First-principles data

Compound, Space group, Case, Functional, Remark, Result
SSc2Si, R-3m, -, HSE, -, theoretical band gap E_g 0.0 eV
CaIn2Mg6, P4/mmm, -, HSE, -, electronic density of states near the Fermi level (within about 0.2 eV) 0.356 states/eV per atom
Cs2F5K2Rb, C2/m, -, HSE, doubtful, direction-averaged hole mass m_h (harmonic mean) 5.295 m_0
Al2La3, Immm, -, SG4, without LO-TO splitting, highest-frequency Γ mode without LO–TO splitting 310 1/cm
Li4OBr2, I4/mmm, "+2.25% uniaxial strain along [110], other dimensions held", DD-RSH-CAM, -, theoretical minimum direct band gap 7.722 eV
MnSe4V, P2/m, -, r2SCAN+rVV10, -, average volume per atom 21 Å^3/atom
Ta4ZrNbW2Co4, Amm2, +0.75% biaxial strain in the (001) plane, GGA-PBEsol, without LO-TO splitting, highest-frequency Γ mode without LO–TO splitting 327 1/cm
Cd6S5Te, Cm, -, optB88-vdW, -, theoretical minimum direct band gap 0.165 eV